First-principles data

1. ZrS2Br2 (C2/m, no. 12), +2% biaxial strain in the (001) plane, other dimensions held: r²SCAN+D3(BJ) lowest zone-center optical phonon frequency (negative if imaginary) 58.63 1/cm
2. YAlF6 (Fm-3m): DFT-LDA formation enthalpy -4.05 eV per atom